Simulation summary

Within r²SCAN+U, BeFeGeO4 in R3 is found to have an incompressibility of 138 GPa. Within r²SCAN with the coupling to phonons, Y₂AgSi₃ in P6̄m2, No. 187 (spin-orbit: if heavy) is found to have a Sommerfeld coefficient γ (r2SCAN, SOC-corrected where applicable) of 9.51 mJ/(mol K²). LiMgZnNb₃N₆ in C2, No. 5 was studied in r²SCAN, from the optical spectrum, where its plasma frequency ωp of the free electrons equals 4.04 eV. CsGe in P4̄3n, No. 218 was studied in r²SCAN, where its magnetic moment per atom equals 0.00 μB per atom. Within r²SCAN+U, Ni9O10 in P-1 is found to have a magnetic moment per atom of 0.00 μB per atom. ZnGeSe₃ in C222₁, No. 20 was studied in HSE, where its calculated E_gap equals 2.38 eV. HfNb₆Mo₅ in P4/mmm, No. 123 was studied in GGA-PBEsol, where its mean atomic volume equals 16.8 Å³/atom. Nb₂SiTe₄ in P2₁/c, No. 14 was studied in r²SCAN+rVV10, where its mean atomic volume equals 26.0 Å³/atom.